Computed values

Crystal	System	Theory	Remark	Kinetic energy of the Br along the normal (at 155.8 fs) [eV]
initially bare amorphous InGaZnO4, then with 3.4 HBr per nm² added	recoil ejection of Br from the surface, kick along the outward normal to the Br atom, which has 1 Br-In bond to the surface and is outermost, 1.16 nm² cell at 0 K, one trajectory after a recoil of 4.614 eV	r²SCAN molecular dynamics	the fragment may still share charge with the slab where its flight was stopped; a learned potential made the glass	0.98